Calculated properties

Li₁₆Tl₁₅Zn₁₆AuS₃₂ (space group P1) | r2SCANh | crystal density: 5.36 g/cc
Th-Cu-Sn compound Th₂Cu₂Sn (space group Cmmm) | r2SCAN | crystal density: 10.27 g/cc | energy above the lowest-energy combination of other phases: 5 meV/atom | cohesive energy (E_coh): 4.98 eV/atom | electronic density of states at the Fermi level N(EF): 0.80 per eV per atom
defect chalcopyrite ZnIn₂Te₄ | r2SCAN | crystal density: 5.56 g/cc | energy above the lowest-energy combination of other phases: -15 meV/atom | cohesive energy (E_coh): 2.69 eV/atom; vs experimental value: density = 5.83 g/cm³ (defect chalcopyrite)
Pd5PtSi (space group P4/mmm) | r2SCAN | crystal density: 11.87 g/cc | energy above the lowest-energy combination of other phases: 14 meV/atom | cohesive energy (E_coh): 4.76 eV/atom | electronic density of states at the Fermi level N(EF): 0.47 per eV per atom